Calculated properties

[r²SCAN+rVV10] triclinic ordered In0.5Al1.5Te3 (space group P1, triclinic): magnetic moment = 0.00 μB per atom
[PBEsol] orthorhombic BiRh (space group Cmcm, orthorhombic): mass density = 13.18 g/cm³, formation energy ΔE_cp relative to the most competing phases = 80 meV/atom, density of states at the Fermi level = 0.70 per eV per atom [experiment: BiRh (P63/mmc): density = 12.5 g/cm³ (powder, 293 K, annealed at 250 C, immersion in CCl4)]
[r²SCAN] monoclinic CuK4Cl5 (space group P2/c, monoclinic): STH level depth = 2.18 eV, energy gain upon hole self-trapping = 1.05 eV
[HSE06] monoclinic AlBiSr2O6 (space group P2_1/c, monoclinic): calculated band gap = 2.47 eV
[r²SCAN] Ga5GeBiAs3 (space group Cm): K_0 = 61 GPa
[r²SCAN+rVV10] Ag5AlTe4 (space group P-42m): mass density = 6.70 g/cm³, formation energy ΔE_cp relative to the most competing phases = 110 meV/atom, atomisation energy per atom = 3.06 eV per atom, density of states at the Fermi level = 0.05 per eV per atom
[r²SCAN] LiGaWTeO8 (space group P2): r2SCAN electronic dielectric constant = 4.20
[HSE06] NaAgAl2O4 (space group Pc): E_f = -2.33 eV per atom
[r²SCAN] monoclinic Sc3O4F (space group Cc, monoclinic): shear modulus μ = 67 GPa, Young's modulus = 174 GPa
[r²SCAN] SrO3 (space group Aea2), (120) surface (remark: may be polar): surface energy = 0.88 J/m²
[HSE06] orthorhombic MoZn3N4 (space group Pbca, orthorhombic): calculated band gap = 3.09 eV
[r²SCAN] tetragonal PbMnHf (space group P4/nmm, tetragonal): magnetic moment = 0.00 μB per atom
[r²SCAN+rVV10] trigonal Mo2HgTe4 (space group P-3m1, trigonal): average volume per atom = 26.1 Å³ per atom
[r²SCAN+rVV10] trigonal Zn3BaS4 (space group P3_121, trigonal): magnetic moment = 0.00 μB per atom
[r²SCAN+rVV10] trigonal Th5La2NaCsSb8 (space group P3m1, trigonal): ⟨γ⟩_Wulff = 0.26 J/m², fractional area of the dominant set of symmetry-equivalent faces on the Wulff polyhedron = 74 %, ECS flatness = 6.49, elongation of the Wulff polyhedron = 1, Wadell sphericity of the Wulff polyhedron = 0.52, formation energy of a 5 nm nanoparticle = -0.955 eV per atom
[r²SCAN+rVV10] cubic Bi4HfBa4(110) (space group P-43n, cubic): surface energy = 0.81 J/m²